With DD-r2SCAN, we obtain for P substituting for Te in sphalerite zinc telluride (charge-state-specific ground-state geometry) (remark: not checked against measurements) a diagonal component of the isotropic elastic dipole tensor, P11 = P22 = P33 (charge state -1, EF at VBM, positive for lattice expansion) of -6.7 eV.
Calculations on a Ti interstitial in zinc-blende gallium(III) phosphide (in the energetically most favorable arrangement on its migration route) with r²SCAN (remark: not checked against measurements) yield a diagonal component of the isotropic elastic dipole tensor, P11 = P22 = P33 (charge state +1, EF at VBM, positive for lattice expansion) of 6.9 eV.